r2SCAN run on Au5Ge2Sb2 in C2/m finished: absorptive part of the interband relative permittivity at 3 eV = 12, absorptive part of the interband relative permittivity at 5 eV = 6.7
r2SCAN run on ZnAu2Sc in P4/mmm finished: absorptive part of the interband relative permittivity at 0.5 eV = 38, absorptive part of the interband relative permittivity at 0.75 eV = 44, absorptive part of the interband relative permittivity at 1 eV = 43, absorptive part of the interband relative permittivity at 1.25 eV = 28, absorptive part of the interband relative permittivity at 1.5 eV = 16, absorptive part of the interband relative permittivity at 2 eV = 10
r2SCAN run on Ag5SbO4 in C2/m finished: absorptive part of the interband relative permittivity at 3 eV = 5.6, absorptive part of the interband relative permittivity at 5 eV = 3.8
r2SCAN run on MgTiZn2 in Fm-3m finished: absorptive part of the interband relative permittivity at 0.5 eV = 79, absorptive part of the interband relative permittivity at 0.75 eV = 50, absorptive part of the interband relative permittivity at 1 eV = 25, absorptive part of the interband relative permittivity at 1.25 eV = 19, absorptive part of the interband relative permittivity at 1.5 eV = 18, absorptive part of the interband relative permittivity at 2 eV = 17
r2SCAN run on GaAgCu in C2/m finished: absorptive part of the interband relative permittivity at 3 eV = 10, absorptive part of the interband relative permittivity at 5 eV = 5.1
r2SCAN run on Rh3Ni2Ca in P6/mmm finished: absorptive part of the interband relative permittivity at 0.5 eV = 96, absorptive part of the interband relative permittivity at 0.75 eV = 71, absorptive part of the interband relative permittivity at 1 eV = 56, absorptive part of the interband relative permittivity at 1.25 eV = 42, absorptive part of the interband relative permittivity at 1.5 eV = 33, absorptive part of the interband relative permittivity at 2 eV = 24
r2SCAN run on Mo3V2Ta in P4/mmm finished: absorptive part of the interband relative permittivity at 0.5 eV = 54, absorptive part of the interband relative permittivity at 0.75 eV = 37, absorptive part of the interband relative permittivity at 1 eV = 30, absorptive part of the interband relative permittivity at 1.25 eV = 28, absorptive part of the interband relative permittivity at 1.5 eV = 29, absorptive part of the interband relative permittivity at 2 eV = 25
r²SCAN+rVV10 run on Ag4Bi3GeTe8 in R-3m finished: absorptive part of the interband relative permittivity at 0.5 eV = 9.8, absorptive part of the interband relative permittivity at 0.75 eV = 7.2, absorptive part of the interband relative permittivity at 1 eV = 2.6, absorptive part of the interband relative permittivity at 1.25 eV = 4.3, absorptive part of the interband relative permittivity at 1.5 eV = 17, absorptive part of the interband relative permittivity at 2 eV = 63
r2SCAN run on ZnLa2N2 in I4/mmm finished: absorptive part of the interband relative permittivity at 3 eV = 4.1, absorptive part of the interband relative permittivity at 5 eV = 5.9
r2SCAN run on L10 CuNi finished: absorptive part of the interband relative permittivity at 3 eV = 11, absorptive part of the interband relative permittivity at 5 eV = 5.4
r2SCAN run on B13C2 in R-3m finished: absorptive part of the interband relative permittivity at 0.5 eV = 36, absorptive part of the interband relative permittivity at 0.75 eV = 10, absorptive part of the interband relative permittivity at 1 eV = 3.7, absorptive part of the interband relative permittivity at 1.25 eV = 3.0, absorptive part of the interband relative permittivity at 1.5 eV = 2.7, absorptive part of the interband relative permittivity at 2 eV = 1.2
r2SCAN run on Al10Ta in Fd-3m finished: absorptive part of the interband relative permittivity at 3 eV = 21, absorptive part of the interband relative permittivity at 5 eV = 7.0